Simulation summary

Formula; Symmetry; Method; Result
TiNb3Ga4; Pmn21; r²SCAN; "Im ε_inter at ħω = 3 eV 16; Im ε_inter at ħω = 5 eV 11"
Sr4CaTa3O12; Im-3m; r²SCAN; "Im ε_inter at ħω = 0.5 eV 0.61; Im ε_inter at ħω = 0.75 eV 0.01; Im ε_inter at ħω = 1 eV 0.00; Im ε_inter at ħω = 1.25 eV 0.01; Im ε_inter at ħω = 1.5 eV 0.08; Im ε_inter at ħω = 2 eV 0.80"
Ag4ZnIn; C2/m; r²SCAN; "Im ε_inter at ħω = 3 eV 8.6; Im ε_inter at ħω = 5 eV 3.0"
Pd2PtAl2; Cmc21; r²SCAN; "Im ε_inter at ħω = 0.5 eV 75; Im ε_inter at ħω = 0.75 eV 46; Im ε_inter at ħω = 1 eV 30; Im ε_inter at ħω = 1.25 eV 24; Im ε_inter at ħω = 1.5 eV 22; Im ε_inter at ħω = 2 eV 16"